Simulation summary

Formula	Symmetry	Case	Method	Result
Pt5Cu4	I4/mmm	(100) surface, 8.1 Å film	r²SCAN	work function 4.95 eV
scandium gallium oxide (Sc3GaO)	P63/mmc, hexagonal	-	r²SCAN	lattice constant a 6.126 Å; lattice constant c 5.100 Å